First-principles data

Compound	Case	Method	Remark	Average distance from Zn to its nearest neighbors [Å]	Smallest interatomic separation between Zn and its nearest neighbors (NN) [Å]	Largest first-shell Zn–neighbor separation [Å]	Distance of Zn from the ideal lattice position [Å]	Mean nearest-neighbour distance at the substitution site in the pristine host [Å]	Mean lattice strain Δa/a on cell relaxation [%]
4H-SiC:Zn (P63mc, [Zn] = 1.3×10²¹ cm⁻³, 2.78% of C sites)	neutral dopants in periodic images, 4 Si neighbours (hexagonal site), cell of undoped host at r2SCAN, 3m	r2SCAN	not checked against measurements; another form is close in energy, and other methods may prefer it	2.150	2.117	2.161	0.08	1.886	0.679